Computed values

monoclinic Al2Nd4O9; r²SCAN+rVV10 (remark: 4f levels left out); theoretical band gap Eg: 4.51 eV
Cu4CaP2 in P42/mnm; r2SCAN meta-GGA; product λ⟨ω²⟩ of EPC constant and mean square phonon frequency in r2SCAN, with any SOC correction: 81 meV²; ω_log: 19.9 meV
CdCu2PbTe3S in Cm; r²SCAN+rVV10; calculated density: 6.36 g/cm³; energy above the lowest-energy combination of other phases: 115 meV per atom; energy of cohesion: 3.15 eV per atom; N(EF): 0.17 per eV per atom
La4Ni3O10 in I4/mmm; r²SCAN+DMFT at 600 K, paramagnetic, with an assumed rate for phonons; ρ_DMFT(600 K): 426 μΩ·cm; thermopower at 600 K from DMFT: -16.9 μV/K